formula	symmetry	theory	mean Bader charge on magnesium atoms [e]	mean Bader charge on palladium atoms [e]	mean Bader charge on zinc atoms [e]
ordered Mg₀.₅Zn₂.₅Pd	Pbam	DFT-r2SCAN	1.59	-0.90	0.04